{"compound": "Sr₂Au₃", "space_group": "R-3m, rhombohedral", "method": "r2SCAN+rVV10", "shear modulus [GPa]": 13, "modulus of elasticity [GPa]": 36}
{"compound": "HfPd₅Sb₂", "space_group": "I4/mmm, tetragonal", "method": "r2SCAN", "calculated density [g/cm³]": 9.82, "formation energy with respect to competing phases [meV per atom]": 61, "cohesive energy E_c [eV atom⁻¹]": 4.59, "DOS(E_F) [per eV per atom]": 0.30}
{"compound": "Rh₂Ge₃Te₃", "space_group": "Cc, monoclinic", "method": "r2SCAN+rVV10", "magnetization M [μ_B/atom]": 0.00}
{"compound": "magnesite (MgCO₃)", "space_group": "R-3c, rhombohedral", "measured": "bulk modulus 103 GPa (magnesite)", "method": "r2SCAN", "bulk elastic modulus [GPa]": 117}
{"compound": "Bi4W3O15", "space_group": "Ima2", "method": "r2SCAN", "magnetization M [μ_B/atom]": 0.00}
{"compound": "BiNbO₅", "space_group": "Cc, monoclinic", "system": "point defect Cuᵢ", "method": "r2SCAN", "single-atom copper binding energy in the host [eV]": 1.14, "relaxation volume of one Cu interstitial [Å^3]": 18.9, "total magnetic moment of the cell with one extra Cu atom relative to the pristine cell [Bohr magnetons]": 1}
{"compound": "monoclinic CaSi₂O₅", "method": "HSE06", "calculated E_gap [eV]": 6.96}
{"compound": "WSeS", "space_group": "Pnma, orthorhombic", "method": "the study of doping limits (r2SCAN+rVV10, against HSE06's band edges)", "n-type Fermi-level limit below E_C [eV]": -1.00}
{"compound": "FrAsS3", "space_group": "Immm", "method": "r2SCAN+rVV10", "magnetization M [μ_B/atom]": 0.00}
{"compound": "Pt₄HgSn₇", "space_group": "P-43m, cubic", "system": "point defect Hᵢ", "method": "BEEF-vdW", "total magnetic moment of the cell with one extra H atom relative to the pristine cell [Bohr magnetons]": 0.00}
{"compound": "Zr(TeO3)2", "space_group": "P41212", "method": "r2SCAN", "shear modulus [GPa]": 23, "modulus of elasticity [GPa]": 54}
{"compound": "Re₉Al₈Si₁₀", "space_group": "Pmm2, orthorhombic", "method": "r2SCAN", "E_f [eV atom⁻¹]": -0.49}